Calculated properties

Formula & Symmetry & Method & Mass that the first step gives off as I [%] \\
\hline
Cs6 I2 Pt1 Se1 & No. 99 & r²SCAN+rVV10 & 19.2 \\